{"formula": "amorphous InGaZnO4", "case": "In atom (bonded to 5 O; 3.24 Å from the defect) at an O vacancy (charge +2; the missing O was bonded to 2 Ga and 1 Zn; nearest metals Ga at 2.1 Å, Zn at 2.2 Å, Ga at 2.6 Å, Zn at 3.0 Å and In at 3.2 Å)", "xc": "LAK on r²SCAN geometries", "remark": "such values missed their lab check, which had only other elements; a learned potential made the glass", "¹¹⁵In nuclear quadrupole coupling constant (C_Q) [MHz]": 152}